First-principles data

| formula | space group | system | theory | remark | workfunction [eV] |
|---|---|---|---|---|---|
| TaS2 (tantalum disulfide) | - | neutral V_S in a sheet, supercell of 36 atoms | rev-vdW-DF2 | doubtful | 5.25 |
| FeTeS | Pmn21 | (100) surface, 5.4 Å film | LDA+U | doubtful | 5.24 |